Task: estimate the DFT-r2SCAN result for KAl₂O₂(PO₄) (C2/c, no. 15).
Answer: theoretical electronic band gap 5.37 eV

Q: What does DFT-HSE06 give for Zn₃BeTe₄ (P4̄3m, no. 215)?
A: The theoretical electronic band gap is 2.78 eV.